Li4AgAuF10 (Amm2); PET-MAD-S 1.6 (machine-learned potential) (remark: doubtful: the cell and its end members may not have kept one structure); enthalpy of mixing ΔH_mix from the Cmcm end members Li₂AgF₅ and Li₂AuF₅ -2.499 meV/atom